Calculated properties

With r²SCAN+SOC, we obtain for Mg₂ScPaN₄ in P2/m, monoclinic a valence-band spin-splitting energy of 0.00 meV, a VB spin-splitting coefficient α of 0.00 eV Å, an energy separation of the spin-split conduction bands of 0.00 meV and a spin-splitting coefficient α for conduction electrons of 0.00 eV Å.
With r²SCAN+SOC, we obtain for RbP₇ in Pbcm, orthorhombic a valence-band spin-splitting energy of 0.00 meV, a VB spin-splitting coefficient α of 0.00 eV Å, an energy separation of the spin-split conduction bands of 0.00 meV and a spin-splitting coefficient α for conduction electrons of 0.00 eV Å.
Calculations on Y₇C₂NI₁₂ in P1̄, triclinic with r²SCAN+SOC yield a valence-band spin-splitting energy of 0.00 meV, a VB spin-splitting coefficient α of 0.00 eV Å, an energy separation of the spin-split conduction bands of 0.00 meV and a spin-splitting coefficient α for conduction electrons of 0.00 eV Å.
With r²SCAN+SOC, we obtain for AgAuS in P2₁/m, monoclinic a valence-band spin-splitting energy of 0.00 meV, a VB spin-splitting coefficient α of 0.00 eV Å, an energy separation of the spin-split conduction bands of 0.00 meV and a spin-splitting coefficient α for conduction electrons of 0.00 eV Å.
With r²SCAN+SOC, we obtain for CaGa₂P₂ in R3̄m, rhombohedral a valence-band spin-splitting energy of 0.00 meV, a VB spin-splitting coefficient α of 0.00 eV Å, an energy separation of the spin-split conduction bands of 0.00 meV and a spin-splitting coefficient α for conduction electrons of 0.00 eV Å.
Calculations on Li₃SrP₂ in C2/m, monoclinic with r²SCAN+SOC yield a valence-band spin-splitting energy of 0.00 meV, a VB spin-splitting coefficient α of 0.00 eV Å, an energy separation of the spin-split conduction bands of 0.00 meV and a spin-splitting coefficient α for conduction electrons of 0.00 eV Å.
Calculations on C₁₆H₁₂BrN in C2, monoclinic with r²SCAN+SOC yield a valence-band spin-splitting energy of 0.00 meV and an energy separation of the spin-split conduction bands of 0.00 meV.
With r²SCAN+SOC, we obtain for Na3NpO4(OH)2 in Fdd2 a valence-band spin-splitting energy of 8 meV, a VB spin-splitting coefficient α of 0.11 eV Å and an energy separation of the spin-split conduction bands of 2 meV.
Calculations on YAuOTe in Cmme, orthorhombic with r²SCAN+SOC yield a valence-band spin-splitting energy of 0.00 meV, a VB spin-splitting coefficient α of 0.00 eV Å, an energy separation of the spin-split conduction bands of 0.00 meV and a spin-splitting coefficient α for conduction electrons of 0.00 eV Å.
With r²SCAN+SOC, we obtain for Cs2KBr3 in P-3m1 a valence-band spin-splitting energy of 0.00 meV, a VB spin-splitting coefficient α of 0.00 eV Å, an energy separation of the spin-split conduction bands of 0.00 meV and a spin-splitting coefficient α for conduction electrons of 0.00 eV Å.
Calculations on FrK₅I₆ in C2/m, monoclinic with r²SCAN+SOC yield a valence-band spin-splitting energy of 0.00 meV, a VB spin-splitting coefficient α of 0.00 eV Å, an energy separation of the spin-split conduction bands of 0.00 meV and a spin-splitting coefficient α for conduction electrons of 0.00 eV Å.
With r²SCAN+SOC, we obtain for CdGaBr₅ in C2/c, monoclinic a valence-band spin-splitting energy of 0.00 meV, a VB spin-splitting coefficient α of 0.00 eV Å, an energy separation of the spin-split conduction bands of 0.00 meV and a spin-splitting coefficient α for conduction electrons of 0.00 eV Å.